First-principles data

| Crystal | Symmetry | Case | Method | Result |
|---|---|---|---|---|
| InNa3O2 | Pmmm | Zn on the In site (Zn_In), 1 in 4 | PBE | substitutional energy -0.75 eV |
| W2MoS5Se | Cm | 2D sheet, 2 layers | LDA | calculated direct band gap 1.531 eV |